DFT results

Compound  Symmetry  Method  Mean separation ⟨d⟩ between calcium and its 4 closest neighbors [Å]
orthorhombic Ca2Hf4O12SnZn  Immm, No. 71  DFT (PBEsol)  2.361